Computed values

According to DFT (r2SCAN), K$_{\mathrm{C}}$ in Si$_2$CN$_4$ (space group Aea2) (remark: this charge state isn't settled) has a distance from the K atom to its nearest neighbour, C (charge +3) of 2.90 Å, a displacement of the K atom from the lattice site (charge +3) of 1.72 Å, a distance from the K atom to its nearest neighbour, N (charge +2) of 2.74 Å, a displacement of the K atom from the lattice site (charge +2) of 1.41 Å, a distance from the K atom to its nearest neighbour, N (charge 0) of 2.51 Å and a displacement of the K atom from the lattice site (charge 0) of 2.46 Å.